DFT results

Ba2Sr3CaSi2O10 (Pmc21) was studied in HSE, where its formation energy equals -3.03 eV/atom.